Relaxed structures from a DFT study of Zr on Al's site at the 1/2⟨110⟩ edge dislocation in Al (Fm-3m)

They can include metastable forms and reference structures, such as a clean host or a free molecule. Learned potentials proposed many of the starting structures, and made any amorphous part.

The defect in the dipole's cell (Al743Zr), relaxed in PBEsol with the first 508 atoms held:
744
Lattice="44.2214 0 0 0.0733 27.8419 2.4589 0 0 9.8355" pbc="T T T"
Al 5.705 1.381 0.748
Al 17.616 1.38 0.744
Al 8.663 1.494 0.717
Al 11.652 1.538 0.703
Al 14.649 1.497 0.713
Al 23.516 1.069 0.798
Al 44.054 1.094 0.795
Al 2.763 1.239 0.775
Al 20.571 1.227 0.774
Al 29.549 7.71 0.784
Al 32.38 7.662 0.786
Al 35.214 7.672 0.785
Al 38.047 7.735 0.78
Al 26.724 7.805 0.781
Al 40.875 7.838 0.775
Al 23.913 7.932 0.781
Al 43.688 7.966 0.775
Al 2.254 8.104 0.787
Al 21.132 8.079 0.795
Al 18.395 8.247 0.841
Al 4.997 8.258 0.827
Al 7.69 8.405 0.917
Al 15.707 8.394 0.939
Al 10.361 8.413 1.019
Al 13.035 8.398 1.031
Al 7.086 3.719 1.524
Al 16.238 3.718 1.517
Al 10.112 3.793 1.476
Al 13.195 3.79 1.47
Al 1.188 3.435 1.587
Al 22.164 3.411 1.589
Al 4.118 3.578 1.564
Al 19.221 3.568 1.561
Al 30.992 10.008 1.591
Al 33.796 9.988 1.591
Al 36.602 10.023 1.591
Al 28.193 10.083 1.593
Al 39.405 10.11 1.591
Al 25.406 10.202 1.598
Al 42.198 10.234 1.595
Al 0.751 10.38 1.605
Al 22.637 10.352 1.61
Al 3.505 10.539 1.625
Al 19.889 10.521 1.634
Al 22.864 17.443 1.628
Al 0.529 17.454 1.637
Al 3.306 17.599 1.646
Al 20.097 17.596 1.641
Al 6.101 17.719 1.649
Al 17.312 17.719 1.646
Al 8.904 17.8 1.65
Al 11.71 17.828 1.65
Al 14.514 17.8 1.649
Al 6.241 10.697 1.658
Al 17.155 10.689 1.668
Al 8.977 10.79 1.696
Al 11.7 10.8 1.716
Al 14.421 10.78 1.704
Al 11.655 6.036 2.095
Al 8.524 6.027 2.199
Al 14.783 6.018 2.173
Al 5.454 5.922 2.335
Al 17.883 5.912 2.322
Al 26.625 5.492 2.425
Al 40.967 5.527 2.42
Al 23.745 5.62 2.411
Al 43.842 5.652 2.407
Al 2.512 5.784 2.388
Al 20.845 5.761 2.386
Al 32.405 12.326 2.394
Al 35.186 12.332 2.396
Al 29.626 12.377 2.4
Al 37.968 12.394 2.403
Al 26.855 12.482 2.41
Al 40.745 12.508 2.413
Al 24.095 12.63 2.425
Al 43.51 12.657 2.426
Al 2.047 12.819 2.445
Al 21.346 12.799 2.448
Al 1.468 26.739 2.443
Al 22.008 26.727 2.445
Al 4.394 26.88 2.424
Al 19.069 26.879 2.423
Al 7.321 27.003 2.404
Al 16.133 27.007 2.401
Al 4.802 12.976 2.467
Al 18.598 12.964 2.473
Al 7.563 13.094 2.491
Al 10.326 13.146 2.512
Al 13.083 13.143 2.515
Al 15.841 13.085 2.497
Al 1.818 19.867 2.466
Al 21.592 19.866 2.459
Al 4.633 19.992 2.464
Al 18.784 19.995 2.46
Al 7.463 20.091 2.46
Al 10.297 20.148 2.455
Al 13.13 20.15 2.454
Al 15.961 20.096 2.456
Al 22.045 1.147 3.245
Al 1.297 1.166 3.244
Al 4.233 1.311 3.221
Al 19.095 1.305 3.219
Al 7.181 1.444 3.191
Al 16.135 1.446 3.186
Al 10.153 1.526 3.166
Al 13.155 1.528 3.164
Al 30.964 7.679 3.245
Al 33.797 7.66 3.245
Al 36.631 7.697 3.241
Al 28.135 7.753 3.241
Al 39.463 7.782 3.236
Al 25.316 7.866 3.239
Al 42.284 7.9 3.233
Al 0.865 8.034 3.237
Al 22.517 8.003 3.244
Al 25.527 14.91 3.235
Al 42.077 14.936 3.246
Al 3.632 8.179 3.261
Al 19.757 8.16 3.271
Al 6.349 8.34 3.325
Al 17.047 8.333 3.343
Al 0.611 15.098 3.266
Al 22.78 15.08 3.26
Al 20.027 15.244 3.281
Al 3.373 15.255 3.282
Al 6.145 15.385 3.292
Al 17.263 15.379 3.293
Al 8.927 15.467 3.3
Al 11.709 15.494 3.305
Al 14.488 15.464 3.302
Al 3.112 22.243 3.283
Al 20.329 22.245 3.282
Al 5.983 22.359 3.272
Al 8.851 22.444 3.263
Al 14.583 22.448 3.261
Al 17.453 22.364 3.269
Al 11.717 22.477 3.258
Al 9.027 8.428 3.433
Al 11.697 8.394 3.499
Al 14.37 8.41 3.452
Al 11.652 3.796 3.923
Al 2.65 3.506 4.036
Al 20.697 3.488 4.035
Al 17.735 3.647 4
Al 5.596 3.651 4.005
Al 8.59 3.769 3.958
Al 14.726 3.768 3.95
Al 32.394 9.991 4.05
Al 35.199 9.999 4.049
Al 38.005 10.061 4.05
Al 23.627 3.337 4.059
Al 43.952 3.366 4.055
Al 29.592 10.04 4.051
Al 26.798 10.138 4.054
Al 40.803 10.168 4.051
Al 24.019 10.274 4.062
Al 43.587 10.305 4.057
Al 21.261 10.434 4.079
Al 2.13 10.458 4.072
Al 4.874 10.62 4.099
Al 18.521 10.609 4.109
Al 15.787 10.747 4.146
Al 7.609 10.757 4.136
Al 24.239 17.359 4.075
Al 43.371 17.377 4.088
Al 1.915 17.529 4.102
Al 21.483 17.522 4.095
Al 4.702 17.663 4.107
Al 18.706 17.662 4.103
Al 7.502 17.765 4.108
Al 10.307 17.821 4.109
Al 13.113 17.821 4.108
Al 15.914 17.766 4.107
Al 1.567 24.467 4.101
Al 21.895 24.46 4.102
Al 4.472 24.598 4.084
Al 18.979 24.6 4.082
Al 7.372 24.71 4.068
Al 16.072 24.715 4.065
Al 10.271 24.779 4.057
Al 13.17 24.782 4.056
Al 10.341 10.801 4.169
Al 13.059 10.794 4.173
Al 10.096 6.039 4.586
Al 13.213 6.032 4.57
Al 6.968 5.985 4.738
Al 16.353 5.978 4.715
Al 19.376 5.836 4.822
Al 3.973 5.853 4.828
Al 11.724 27.094 4.846
Al 25.187 5.554 4.878
Al 42.403 5.588 4.873
Al 1.063 5.718 4.858
Al 22.299 5.689 4.859
Al 31.015 12.344 4.855
Al 33.795 12.322 4.853
Al 28.239 12.423 4.863
Al 36.577 12.356 4.858
Al 39.358 12.445 4.867
Al 25.473 12.552 4.875
Al 42.129 12.58 4.878
Al 0.669 12.738 4.894
Al 22.72 12.714 4.894
Al 3.424 12.899 4.914
Al 19.973 12.884 4.919
Al 6.181 13.042 4.938
Al 17.221 13.032 4.944
Al 0.419 19.799 4.922
Al 22.986 19.793 4.912
Al 3.223 19.931 4.925
Al 20.191 19.933 4.919
Al 6.047 20.046 4.921
Al 17.374 20.05 4.917
Al 8.88 20.126 4.916
Al 14.546 20.129 4.914
Al 11.713 20.156 4.913
Al 2.931 26.811 4.892
Al 20.538 26.804 4.893
Al 5.857 26.946 4.872
Al 17.601 26.947 4.871
Al 8.787 27.05 4.854
Al 14.664 27.054 4.852
Al 8.945 13.128 4.961
Al 14.462 13.121 4.967
Al 11.705 13.151 4.976
Al 8.663 1.494 5.635
Al 11.652 1.538 5.621
Al 14.649 1.497 5.631
Al 23.516 1.069 5.716
Al 44.054 1.094 5.713
Al 2.763 1.239 5.692
Al 20.571 1.227 5.692
Al 5.705 1.381 5.666
Al 17.616 1.38 5.662
Al 29.549 7.71 5.702
Al 32.38 7.662 5.704
Al 35.214 7.672 5.702
Al 38.047 7.735 5.698
Al 26.724 7.805 5.698
Al 40.875 7.838 5.693
Al 23.913 7.932 5.698
Al 43.688 7.966 5.693
Al 2.254 8.104 5.704
Al 21.132 8.079 5.712
Al 4.997 8.258 5.745
Al 26.903 14.833 5.681
Al 24.154 14.994 5.707
Al 43.454 15.017 5.716
Al 1.99 15.178 5.734
Al 21.405 15.164 5.73
Al 4.758 15.325 5.746
Al 18.647 15.317 5.747
Al 1.674 22.179 5.749
Al 21.772 22.178 5.749
Al 4.548 22.304 5.736
Al 18.89 22.308 5.734
Al 7.418 22.407 5.726
Al 16.018 22.412 5.723
Al 10.284 22.468 5.719
Al 13.15 22.47 5.718
Al 18.395 8.247 5.759
Al 7.69 8.405 5.835
Al 7.536 15.433 5.756
Al 15.876 15.428 5.757
Al 10.318 15.488 5.762
Al 13.099 15.486 5.763
Al 10.361 8.413 5.937
Al 13.035 8.397 5.948
Al 15.707 8.394 5.856
Al 7.086 3.719 6.442
Al 16.238 3.718 6.435
Al 10.112 3.792 6.393
Al 13.195 3.789 6.388
Al 1.188 3.435 6.505
Al 22.164 3.411 6.507
Al 4.118 3.578 6.481
Al 19.221 3.568 6.479
Al 30.992 10.008 6.509
Al 33.796 9.988 6.508
Al 36.602 10.023 6.508
Al 28.193 10.083 6.511
Al 39.405 10.11 6.509
Al 25.406 10.202 6.516
Al 42.198 10.234 6.512
Al 0.751 10.38 6.522
Al 22.637 10.352 6.528
Al 3.505 10.539 6.543
Al 22.864 17.443 6.545
Al 20.435 24.532 6.55
Al 5.922 24.658 6.534
Al 17.525 24.662 6.532
Al 8.822 24.752 6.52
Al 11.72 24.79 6.514
Al 14.621 24.756 6.518
Al 19.889 10.521 6.552
Al 6.241 10.697 6.576
Al 17.155 10.689 6.586
Al 8.977 10.79 6.614
Al 11.7 10.8 6.634
Al 14.421 10.78 6.622
Al 0.529 17.454 6.555
Al 3.306 17.599 6.564
Al 20.097 17.596 6.559
Al 6.101 17.719 6.567
Al 17.312 17.719 6.564
Al 8.904 17.8 6.567
Al 11.71 17.828 6.567
Al 14.514 17.8 6.566
Al 3.02 24.534 6.551
Al 11.655 6.036 7.013
Al 8.525 6.027 7.116
Al 14.782 6.018 7.09
Al 17.883 5.912 7.24
Al 26.625 5.492 7.343
Al 40.967 5.527 7.338
Al 23.745 5.62 7.328
Al 43.842 5.652 7.325
Al 2.512 5.784 7.306
Al 20.845 5.761 7.304
Al 5.454 5.922 7.253
Al 32.405 12.326 7.312
Al 35.186 12.332 7.314
Al 29.626 12.377 7.318
Al 37.968 12.394 7.321
Al 26.855 12.481 7.327
Al 40.745 12.508 7.331
Al 24.095 12.63 7.343
Al 43.51 12.657 7.344
Al 4.394 26.88 7.342
Al 19.069 26.879 7.341
Al 7.321 27.003 7.321
Al 16.133 27.007 7.319
Al 10.255 27.081 7.307
Al 13.195 27.084 7.307
Al 2.047 12.819 7.362
Al 21.346 12.799 7.365
Al 4.802 12.976 7.385
Al 18.598 12.964 7.391
Al 7.563 13.094 7.408
Al 10.326 13.146 7.43
Al 13.083 13.143 7.433
Al 15.841 13.085 7.415
Al 1.818 19.867 7.383
Al 21.592 19.866 7.376
Al 4.633 19.992 7.382
Al 18.784 19.995 7.377
Al 7.463 20.091 7.377
Al 10.297 20.148 7.373
Al 13.13 20.15 7.372
Al 15.961 20.096 7.374
Al 1.468 26.739 7.361
Al 22.008 26.727 7.363
Al 4.233 1.311 8.139
Al 19.095 1.305 8.136
Al 7.181 1.444 8.108
Al 16.135 1.446 8.104
Al 10.153 1.526 8.083
Al 13.154 1.528 8.081
Al 22.045 1.147 8.163
Al 1.297 1.166 8.161
Al 30.964 7.68 8.162
Al 33.797 7.66 8.162
Al 36.631 7.697 8.159
Al 28.135 7.753 8.158
Al 39.463 7.782 8.153
Al 25.316 7.866 8.156
Al 42.284 7.9 8.15
Al 0.865 8.034 8.155
Al 22.518 8.003 8.161
Al 3.632 8.179 8.178
Al 19.757 8.159 8.188
Al 6.349 8.34 8.242
Al 25.527 14.91 8.153
Al 42.077 14.936 8.164
Al 0.611 15.098 8.184
Al 22.78 15.08 8.178
Al 20.027 15.244 8.198
Al 3.373 15.255 8.199
Al 6.145 15.385 8.21
Al 17.263 15.379 8.211
Al 8.927 15.467 8.218
Al 11.709 15.494 8.223
Al 14.488 15.464 8.22
Al 3.112 22.243 8.201
Al 20.329 22.245 8.2
Al 5.983 22.359 8.19
Al 8.851 22.444 8.18
Al 14.583 22.448 8.178
Al 17.453 22.364 8.187
Al 11.717 22.477 8.176
Al 17.047 8.334 8.26
Al 9.026 8.428 8.35
Al 11.697 8.394 8.416
Al 14.37 8.41 8.369
Al 11.652 3.796 8.841
Al 17.735 3.647 8.917
Al 5.597 3.651 8.922
Al 8.59 3.769 8.875
Al 14.726 3.768 8.867
Al 23.627 3.337 8.976
Al 43.952 3.366 8.972
Al 2.649 3.506 8.953
Al 20.697 3.488 8.953
Al 29.592 10.04 8.968
Al 32.394 9.991 8.967
Al 35.199 9.999 8.967
Al 26.798 10.138 8.971
Al 38.005 10.061 8.967
Al 40.803 10.168 8.969
Al 24.019 10.274 8.979
Al 43.587 10.305 8.975
Al 21.261 10.434 8.996
Al 2.13 10.458 8.99
Al 4.874 10.62 9.017
Al 18.522 10.609 9.026
Al 24.239 17.359 8.993
Al 43.371 17.377 9.005
Al 1.915 17.529 9.019
Al 21.483 17.522 9.012
Al 4.702 17.663 9.024
Al 18.706 17.662 9.021
Al 7.502 17.765 9.025
Al 10.307 17.821 9.026
Al 13.113 17.821 9.025
Al 15.914 17.766 9.024
Al 1.567 24.467 9.018
Al 21.895 24.46 9.019
Al 4.472 24.598 9.001
Al 18.979 24.6 8.999
Al 7.372 24.71 8.985
Al 16.072 24.715 8.983
Al 10.271 24.779 8.975
Al 13.17 24.782 8.974
Al 15.787 10.747 9.063
Al 7.609 10.757 9.053
Al 10.341 10.801 9.086
Al 13.059 10.794 9.09
Al 10.095 6.039 9.503
Al 13.213 6.032 9.488
Al 16.352 5.978 9.631
Al 19.376 5.836 9.739
Al 3.973 5.853 9.745
Al 6.968 5.985 9.654
Al 25.187 5.554 9.795
Al 42.403 5.588 9.79
Al 1.063 5.718 9.775
Al 22.299 5.689 9.777
Al 31.015 12.344 9.772
Al 33.795 12.322 9.77
Al 28.239 12.423 9.78
Al 36.577 12.356 9.776
Al 39.358 12.445 9.784
Al 25.473 12.552 9.792
Al 42.129 12.58 9.795
Al 0.669 12.738 9.811
Al 22.72 12.714 9.812
Al 3.424 12.899 9.832
Al 19.973 12.884 9.837
Al 0.419 19.799 9.839
Al 22.986 19.793 9.829
Al 3.223 19.932 9.842
Al 20.191 19.933 9.836
Al 6.047 20.046 9.838
Al 17.374 20.05 9.834
Al 8.88 20.126 9.833
Al 14.546 20.129 9.831
Al 11.713 20.156 9.83
Al 2.931 26.811 9.81
Al 20.538 26.804 9.81
Al 5.857 26.946 9.79
Al 17.601 26.948 9.788
Al 8.787 27.05 9.771
Al 11.724 27.094 9.764
Al 14.664 27.054 9.77
Al 6.181 13.042 9.855
Al 17.221 13.032 9.861
Al 8.945 13.128 9.878
Al 14.462 13.122 9.884
Al 11.705 13.151 9.893
Al 26.903 14.833 10.599
Al 24.154 14.994 10.624
Al 43.454 15.017 10.633
Al 21.405 15.164 10.648
Al 7.418 22.407 10.643
Al 16.018 22.412 10.64
Al 10.284 22.468 10.636
Al 13.15 22.47 10.635
Al 1.99 15.178 10.651
Al 4.758 15.325 10.664
Al 18.647 15.317 10.664
Al 7.536 15.433 10.673
Al 15.876 15.428 10.674
Al 10.318 15.488 10.68
Al 13.099 15.486 10.681
Al 1.674 22.179 10.666
Al 21.772 22.178 10.667
Al 4.548 22.304 10.654
Al 18.89 22.308 10.651
Al 17.525 24.662 11.449
Al 8.822 24.751 11.437
Al 11.72 24.79 11.431
Al 14.621 24.756 11.435
Al 3.02 24.534 11.468
Al 20.435 24.532 11.468
Al 5.922 24.658 11.452
Al 10.255 27.081 12.225
Al 13.195 27.084 12.224
Al 32.324 0.723 0.841
Al 35.269 0.733 0.84
Al 29.372 0.811 0.835
Al 38.215 0.838 0.83
Al 26.452 0.923 0.818
Al 41.129 0.955 0.812
Al 31.075 17.019 1.54
Al 33.797 17.008 1.53
Al 30.9 3.05 1.639
Al 33.798 3.015 1.642
Al 27.992 3.144 1.628
Al 36.693 3.07 1.636
Al 39.598 3.176 1.623
Al 25.083 3.268 1.609
Al 42.501 3.3 1.604
Al 36.524 17.023 1.556
Al 28.344 17.109 1.574
Al 39.257 17.138 1.593
Al 25.611 17.274 1.603
Al 41.994 17.299 1.619
Al 32.459 19.403 2.201
Al 35.126 19.387 2.225
Al 29.783 19.403 2.309
Al 32.366 5.34 2.44
Al 35.228 5.35 2.438
Al 29.498 5.394 2.434
Al 38.096 5.42 2.43
Al 37.804 19.419 2.353
Al 27.099 19.547 2.396
Al 40.502 19.579 2.425
Al 24.369 19.715 2.444
Al 43.251 19.728 2.458
Al 30.835 26.345 2.51
Al 33.872 26.27 2.508
Al 27.894 26.428 2.489
Al 36.901 26.364 2.503
Al 39.832 26.46 2.479
Al 24.951 26.57 2.466
Al 42.764 26.595 2.46
Al 31.038 14.677 3.192
Al 33.797 14.66 3.184
Al 36.559 14.686 3.202
Al 28.278 14.768 3.212
Al 39.323 14.788 3.225
Al 30.857 0.75 3.298
Al 33.798 0.719 3.321
Al 36.735 0.772 3.294
Al 27.922 0.852 3.288
Al 39.663 0.884 3.282
Al 24.982 0.996 3.265
Al 42.593 1.026 3.261
Al 26.125 21.957 3.331
Al 41.568 21.979 3.317
Al 0.236 22.114 3.297
Al 23.216 22.107 3.301
Al 38.582 21.859 3.407
Al 35.625 21.7 3.541
Al 29.176 21.841 3.46
Al 32.147 21.697 3.588
Al 29.707 17.047 4.014
Al 32.433 16.996 3.987
Al 35.162 16.995 3.996
Al 37.893 17.064 4.033
Al 26.975 17.187 4.046
Al 32.348 3.03 4.099
Al 35.247 3.041 4.098
Al 29.448 3.089 4.089
Al 38.144 3.116 4.083
Al 26.541 3.199 4.076
Al 41.045 3.232 4.07
Al 40.626 17.216 4.064
Al 27.759 24.156 4.15
Al 39.955 24.189 4.141
Al 24.823 24.31 4.124
Al 42.876 24.33 4.118
Zr 33.878 23.896 4.165
Al 30.832 24.047 4.213
Al 36.918 24.061 4.197
Al 33.794 19.344 4.664
Al 31.123 19.368 4.725
Al 36.464 19.36 4.766
Al 28.452 19.472 4.814
Al 33.797 5.343 4.896
Al 28.062 5.44 4.889
Al 30.932 5.363 4.894
Al 36.663 5.382 4.891
Al 39.531 5.47 4.884
Al 39.145 19.502 4.855
Al 25.745 19.636 4.883
Al 41.867 19.658 4.903
Al 38.332 26.38 4.948
Al 26.421 26.499 4.942
Al 41.297 26.528 4.934
Al 23.479 26.65 4.915
Al 44.225 26.669 4.91
Al 32.393 26.279 4.981
Al 35.353 26.287 4.975
Al 29.399 26.351 4.956
Al 32.42 14.666 5.648
Al 29.388 0.797 5.747
Al 38.202 0.826 5.741
Al 26.451 0.92 5.733
Al 41.13 0.952 5.727
Al 29.658 14.713 5.663
Al 35.175 14.67 5.654
Al 37.941 14.727 5.674
Al 40.7 14.858 5.693
Al 32.329 0.735 5.777
Al 35.264 0.748 5.775
Al 27.611 21.891 5.832
Al 40.103 21.914 5.806
Al 24.671 22.038 5.775
Al 43.012 22.051 5.766
Al 33.894 21.71 6.049
Al 30.671 21.754 6.025
Al 37.103 21.761 5.96
Al 27.994 3.142 6.54
Al 36.695 3.076 6.549
Al 39.597 3.174 6.534
Al 25.085 3.266 6.526
Al 42.498 3.298 6.52
Al 31.079 17.015 6.462
Al 33.797 17.012 6.453
Al 36.521 17.018 6.477
Al 28.344 17.109 6.486
Al 39.257 17.135 6.506
Al 25.611 17.273 6.521
Al 41.995 17.297 6.537
Al 33.797 3.032 6.563
Al 30.9 3.056 6.553
Al 29.288 24.079 6.621
Al 38.44 24.107 6.607
Al 26.295 24.237 6.603
Al 41.413 24.263 6.592
Al 0.111 24.398 6.566
Al 23.357 24.385 6.569
Al 32.344 23.99 6.702
Al 35.424 23.995 6.685
Al 32.462 19.417 7.132
Al 29.784 19.391 7.233
Al 35.131 19.387 7.158
Al 38.098 5.421 7.347
Al 37.809 19.407 7.278
Al 27.102 19.549 7.316
Al 40.505 19.577 7.345
Al 32.365 5.343 7.356
Al 29.497 5.396 7.352
Al 35.23 5.353 7.354
Al 24.37 19.717 7.358
Al 43.251 19.73 7.373
Al 30.899 26.302 7.432
Al 36.841 26.326 7.424
Al 27.92 26.415 7.401
Al 39.806 26.446 7.389
Al 24.948 26.574 7.386
Al 42.764 26.599 7.38
Al 33.876 26.271 7.467
Al 31.04 14.685 8.115
Al 33.797 14.663 8.109
Al 36.556 14.692 8.125
Al 28.279 14.766 8.129
Al 39.321 14.787 8.142
Al 33.797 0.727 8.228
Al 30.841 0.773 8.216
Al 36.749 0.794 8.212
Al 27.909 0.863 8.197
Al 39.676 0.895 8.191
Al 24.981 0.995 8.185
Al 42.596 1.025 8.181
Al 41.558 21.983 8.242
Al 0.24 22.114 8.212
Al 23.212 22.107 8.215
Al 38.616 21.838 8.32
Al 26.138 21.963 8.26
Al 29.123 21.818 8.37
Al 32.343 21.779 8.529
Al 35.434 21.769 8.493
Al 29.712 17.049 8.935
Al 32.443 17.022 8.91
Al 35.154 17.017 8.919
Al 32.351 3.031 9.019
Al 35.244 3.042 9.017
Al 29.443 3.096 9.009
Al 38.149 3.123 9.003
Al 26.539 3.202 8.994
Al 41.048 3.236 8.988
Al 37.89 17.064 8.953
Al 26.979 17.186 8.965
Al 40.623 17.215 8.983
Al 24.817 24.309 9.04
Al 42.881 24.329 9.034
Al 30.764 24.031 9.101
Al 36.974 24.049 9.085
Al 27.778 24.159 9.078
Al 39.94 24.188 9.063
Al 33.887 24.026 9.163
Al 31.13 19.392 9.622
Al 33.799 19.467 9.586
Al 36.463 19.379 9.663
Al 28.448 19.461 9.736
Al 33.797 5.337 9.815
Al 28.062 5.441 9.808
Al 30.933 5.362 9.813
Al 36.662 5.38 9.81
Al 39.533 5.472 9.803
Al 39.147 19.493 9.773
Al 25.741 19.635 9.8
Al 41.871 19.658 9.82
Al 41.296 26.526 9.845
Al 23.475 26.649 9.834
Al 44.231 26.668 9.83
Al 32.349 26.298 9.913
Al 35.395 26.311 9.91
Al 29.372 26.366 9.873
Al 38.358 26.395 9.861
Al 26.423 26.496 9.855
Al 29.659 14.717 10.579
Al 32.419 14.662 10.562
Al 35.176 14.666 10.569
Al 37.941 14.731 10.592
Al 40.7 14.858 10.612
Al 40.066 21.921 10.743
Al 24.665 22.032 10.686
Al 43.014 22.047 10.68
Al 37.067 21.789 10.822
Al 27.658 21.895 10.782
Al 30.698 21.779 10.877
Al 33.871 21.831 11.127
Al 26.29 24.228 11.508
Al 41.417 24.256 11.499
Al 0.112 24.398 11.486
Al 23.358 24.385 11.49
Al 32.246 24.042 11.562
Al 35.503 24.044 11.552
Al 29.292 24.103 11.572
Al 38.441 24.129 11.551
